Calculated properties

Calculations on Sc3GeS2 in Immm, No. 71 with r2SCAN meta-GGA yield an electron phonon coupling lambda of 0.24, a three lowest branches share of lambda of 14 %, a superconducting temperature of 0.00 K, a superconducting temperature anisotropic of 0.00 K, a Sommerfeld coefficient with phonon enhancement of 5.0 mJ/(K² mol of formula units) and a states of both spins at Fermi level of 0.29 per eV per atom.
With r2SCAN+rVV10, we obtain for BN in P-6m2 a rms displacement along one axis at 298 K (B) of 0.080 Å and a rms displacement along one axis at 298 K (N) of 0.084 Å.